Computed values

With anisotropic Eliashberg theory in r2SCAN, we obtain for fluorite-type NbH2 (space group Fm-3m, cubic) a r2SCAN superconducting critical temperature from the anisotropic Eliashberg equations of 1.4 K.
Calculations on the Ba-Zn-Al compound BaZnAl3 (space group I4mm, tetragonal) with anisotropic Eliashberg theory in r2SCAN yield a r2SCAN superconducting critical temperature from the anisotropic Eliashberg equations of 0.3 K.